{"compound": "chalcopyrite BeSnAs2", "space_group": "I-42d, No. 122", "method": "r2SCAN+rVV10", "modulus of rigidity [GPa]": 47, "Young modulus [GPa]": 115}
{"compound": "Mg3Hf5O13", "space_group": "P-1", "method": "r2SCAN", "modulus of rigidity [GPa]": 86, "Young modulus [GPa]": 221}
{"compound": "orthorhombic barium manganese oxide Ba2MnO3", "space_group": "Pnma, No. 62", "method": "r2SCAN+U", "modulus of rigidity [GPa]": 35, "Young modulus [GPa]": 92}
{"compound": "monoclinic gallium antimonide Ga3Sb17", "space_group": "Cm, No. 8", "method": "r2SCAN+rVV10", "modulus of rigidity [GPa]": 28, "Young modulus [GPa]": 69}
{"compound": "orthorhombic tantalum tungsten silicide TaW2Si6", "space_group": "C222, No. 21", "method": "r2SCAN+rVV10", "modulus of rigidity [GPa]": 172, "Young modulus [GPa]": 411}
{"compound": "Ba2ZnP2", "space_group": "Ibam", "method": "r2SCAN", "modulus of rigidity [GPa]": 23, "Young modulus [GPa]": 58}
{"compound": "tetragonal Cu2CdSiSe4", "space_group": "I-42m, No. 121", "method": "r2SCAN", "modulus of rigidity [GPa]": 26, "Young modulus [GPa]": 69}
{"compound": "orthorhombic NbSeS", "space_group": "Pnma, No. 62", "method": "r2SCAN+rVV10", "modulus of rigidity [GPa]": 28, "Young modulus [GPa]": 70}
{"compound": "rhombohedral sodium scandium rhodium iodide NaSc6RhI12", "space_group": "R-3, No. 148", "method": "r2SCAN+rVV10", "modulus of rigidity [GPa]": 14, "Young modulus [GPa]": 35}
{"compound": "tetragonal lanthanum zirconium arsenide LaZrAs", "space_group": "P4/nmm, No. 129", "method": "r2SCAN", "modulus of rigidity [GPa]": 44, "Young modulus [GPa]": 110}
{"compound": "tetragonal Hg2GeSiP4", "space_group": "I-4, No. 82", "method": "r2SCAN", "modulus of rigidity [GPa]": 43, "Young modulus [GPa]": 109}
{"compound": "Pt5Al", "space_group": "P-62m", "method": "r2SCAN", "modulus of rigidity [GPa]": 54, "Young modulus [GPa]": 151}